First-principles data

RuWV$_{4}$ (P4/mmm); PET-OMat-S (machine-learned potential); lowest zone-centre optic mode frequency (negative when imaginary) 87.25 1/cm